Simulation summary

| crystal | space group | functional | result |
|---|---|---|---|
| tetragonal TaWOs4Al2 | P4/mmm | DFT (r2SCAN) | density 16.82 g/cm³; energy above competing phases 46 meV/atom; cohesive energy 7.37 eV/atom; states at Fermi level 0.38 per eV per atom |
| BaFe2TeO6 | Cmc21 | DFT (r2SCAN) | largest atomic moment 3.62 μB; magnetisation 0.00 T; lead of parallel spins over the best other order -257 meV per magnetic atom |
| monoclinic Nb2S5 | P21/m | r2SCAN+rVV10 | volume 20 Å³ per atom |
| α-SrBr2 | - | DFT (r2SCAN) | shear modulus 13 GPa; Young's modulus 33 GPa |
| monoclinic AuGeSe3 | P21/c | r2SCAN+rVV10 | volume 25 Å³ per atom |
| tetragonal CuOsO3 | I4122 | r2SCAN+U | density 7.80 g/cm³; energy above competing phases 196 meV/atom |
| monoclinic PbHfO4 | P2/c | DFT (r2SCAN) | volume 13 Å³ per atom |
| CdAs2 | I4122 | r2SCAN+rVV10 | bulk modulus 48 GPa |